Calculated properties

## silicon (100) surface, initially bare with p(2×2) buckled dimers, with 10.2 × 10¹⁴ S atoms/cm² adsorbed, lateral cell area of 1.18 nm²
r²SCAN+rVV10 results
remark: a rebuilt layer, which a real surface needn't reach; from a provisional projection
average back-bond ICOHP to Si before surface modification (bonds that stay intact, surface Si that receives 1 added S): -5.28 eV
average back-bond ICOHP to Si after surface modification (unbroken bonds, surface Si with 1 added S): -5.35 eV